{"formula": "RbY3O5", "sg": "Pnma", "xc": "DFT (r2SCAN)", "net spin moment [μ_B/atom]": 0.00}
{"formula": "ThGeO4", "sg": "I41/a", "xc": "r²SCAN+rVV10", "net spin moment [μ_B/atom]": 0.00}
{"formula": "Ge₂Te₃", "sg": "P3̄1m", "xc": "r²SCAN+rVV10", "net spin moment [μ_B/atom]": 0.00}
{"formula": "DyNi₄In₆", "sg": "P6̄m2", "xc": "DFT (r2SCAN)", "remark": "4f moments left out", "net spin moment [μ_B/atom]": 0.00}
{"formula": "Mg₂GeSiN₄", "sg": "Pc", "xc": "DFT (r2SCAN)", "net spin moment [μ_B/atom]": 0.00}
{"formula": "Ho₂NiAl₈", "sg": "P4/mmm", "xc": "DFT (r2SCAN)", "remark": "4f moments left out", "net spin moment [μ_B/atom]": 0.00}
{"formula": "LiEu2Hg", "sg": "P4/mmm", "xc": "r²SCAN+rVV10", "net spin moment [μ_B/atom]": 0.00}
{"formula": "BaLa₂ZnO₅", "sg": "I4/mcm", "xc": "DFT (r2SCAN)", "net spin moment [μ_B/atom]": 0.00}
{"formula": "Mg2CoTa2O8", "sg": "C2/c", "xc": "r²SCAN+U", "net spin moment [μ_B/atom]": 0.00}
{"formula": "Ag₂ZnSnTe₃S", "sg": "Cm", "xc": "r²SCAN+rVV10", "net spin moment [μ_B/atom]": 0.00}
{"formula": "W₇Mo₂₄Pt", "sg": "Fm3̄m", "xc": "DFT (r2SCAN)", "net spin moment [μ_B/atom]": 0.00}
{"formula": "ordered PtSe₀.₂₅S₀.₇₅", "sg": "P4̄m2", "xc": "DFT (r2SCAN)", "net spin moment [μ_B/atom]": 0.00}
{"formula": "K2TiTeO6", "sg": "R3", "xc": "r²SCAN+rVV10", "net spin moment [μ_B/atom]": 0.00}
{"formula": "Pb₅Bi₄", "sg": "P2₁/m", "xc": "r²SCAN+rVV10", "net spin moment [μ_B/atom]": 0.00}
{"formula": "K₂In₂B₂P₄O₁₆(OH)₂", "sg": "P1̄", "xc": "DFT (r2SCAN)", "net spin moment [μ_B/atom]": 0.00}
{"formula": "HfCo2B2", "sg": "I4/mmm", "xc": "DFT (r2SCAN)", "net spin moment [μ_B/atom]": 0.00}